First-principles data

a-SiO2 surface at a coverage of 4.1 OH/nm², band of the symmetric N-C stretch of CH3 bonded to N (one mode per cell) at the reacting site after the step O-H* + SiMe3(NMe2) → O-SiMe2(NMe2)* + CH4, 1.5 nm² supercell
functional: rev-vdW-DF2
remark: such values missed their lab check in r2SCAN+rVV10; one small patch, and a learned potential made the glass; the product may have lower forms
harmonic wavenumber: 912 cm-1

hydroxylated monoclinic HfO2(-111), with 2.3 terminal OH and 2.3 bridging OH per nm², band of the antisymmetric Hf-O stretch of O bonded to three Hf and Ru (the higher in wavenumber of 2 such; one mode per cell) at the reacting site after the step O-H* + RuCp2 → O-Ru(C5H5)* + CpH, 1.3 nm² cell
functional: DFT-PBEsol
remark: not checked against measurements; the product may have lower forms; less sure, as it couples to atoms that were held
infrared intensity (per cell, field normal to the surface): 18 km/mol

MgO, complex of a Li dopant on a Mg site and a Li dopant on a Mg site, charge -1, spin 1/2, about C2v symmetry, nucleus: Mg with 6 O at 2.09 to 2.17 Å, 4.59 Å from the atom with the most spin, mean of 2 alike
functional: DD-PBE0 on HSE06 geometries
remark: HSE06, which gave the structure, may spread the hole too far; the isotropic part lacks core polarization
isotropic ²⁵Mg hyperfine coupling a: 0.39 MHz
axial ²⁵Mg hyperfine coupling b (A∥ = a + 2b): -0.12 MHz

zinc-blende CSi, Si on the C site, overall spin moment 1 μB when the defect charge is +1, 0 μB when it is 0
functional: DFT-r2SCAN
remark: from an extrapolated curve; such barriers missed their lab check, and real ones can be far lower
Marcus capture barrier (electron capture at charge +1): 2.28 eV
classical capture barrier from the configuration-coordinate curves (hole capture at charge 0): 0.01 eV
Marcus capture barrier (hole capture at charge 0): 0.02 eV